Simulation summary

With r2SCAN+rVV10, we obtain for aniline adsorbed on GaN(0001), with NH2 on three in four of the top Ga atoms and NH3 on the rest (molecular adsorption, coverage 0.95 nm⁻²) (remark: the slab has an unscreened polarization field) a min. nonbonded d(H···N), H in adsorbate, N in surface of 2.59 Å.